Calculated properties

With r2SCAN+rVV10, we obtain for initially bare Rh(111), after adsorbing 12.1 H per nm² (0.75 nm² cell) (remark: from a provisional projection; its electronic state is in doubt; r2SCAN+rVV10's magnetism here may be an artefact) a ⟨ICOHP⟩ of the H–Rh bonds of an fcc-site H adatom bonded to 3 Rh of -1.63 eV and a H–Rh bond order ⟨ICOBI⟩ for added H with 3-fold Rh coordination in an fcc hollow of 0.24.